{"compound": "H₄PbNCl₃", "space_group": "R3", "system": "under an applied pressure of 4 GPa", "method": "DFT-r2SCAN", "εs": 9.9}
{"compound": "ordered Ba₀.₅Sr₀.₅Au₂AgZn₂", "space_group": "C2/m", "system": "under an applied pressure of 6 GPa", "method": "DFT-r2SCAN", "distance from Au to its farthest first-shell neighbor [Å]": 3.264, "(V − V0)/V0 [%]": -7.495}
{"compound": "Se₅S₃", "space_group": "P1", "system": "under an applied pressure of 8 GPa", "method": "DFT (LDA)", "remark": "doubtful: the gap is so narrow that the bands may be crossed or inverted", "calculated Eg^dir [eV]": 0.557}
{"compound": "CaBi2SnO6", "space_group": "R3", "system": "-0.5% uniaxial strain along [11-20]", "method": "MACE-MPA-0 (machine-learned potential)", "E_strain [meV/atom]": 0.050, "stress along the uniaxial loading direction (positive for tension) [GPa]": -0.209}
{"compound": "Ta5Pt", "space_group": "C2/m", "system": "+1.5% biaxial strain in the (100) plane", "method": "DFT-r2SCAN", "remark": "without LO-TO splitting", "ω_max(Γ) [cm-1]": 185}
{"compound": "Ti2PtAuIn2", "space_group": "P-6m2", "method": "DFT-r2SCAN", "ρ [g/cc]": 11.12, "avg. NN distance rNN [Å]": 2.703, "unit cell dimension a [Å]": 4.641, "unit-cell parameter c [Å]": 5.745, "average Au-site bond length (11 nearest neighbors) [Å]": 2.928}
{"compound": "tricobalt nitride", "space_group": "P6₃22", "system": "+1.5% [0001] uniaxial strain", "method": "DFT-r2SCAN", "net magnetization [Bohr magnetons per atom]": 0.93}
{"compound": "Ni5Au", "space_group": "P4/mmm", "method": "DFT-PBEsol", "remark": "without LO-TO splitting", "ω_max(Γ) [cm-1]": 279}
{"compound": "RbSc₂Cl₇", "space_group": "Cmmm", "system": "+1.5% equibiaxial strain in (001)", "method": "r2SCAN+D3(BJ)", "εs": 15.3}
{"compound": "PdNO₂F₆", "space_group": "Cmmm", "system": "under an applied pressure of 1.5 GPa", "method": "HLE17", "net magnetization [Bohr magnetons per atom]": 0.10}
{"compound": "rock-salt CaO", "space_group": "Fm-3m", "system": "+2% biaxial strain in the (110) plane, other dimensions held", "method": "BLYP+D3", "E_strain [meV/atom]": 9.252, "mean in-plane stress σ∥ (positive = tensile) [GPa]": 5.118}
{"compound": "IrCuMg₄", "space_group": "P4/mmm", "method": "DFT-PBEsol", "calculated band gap Eg [eV]": 0.00}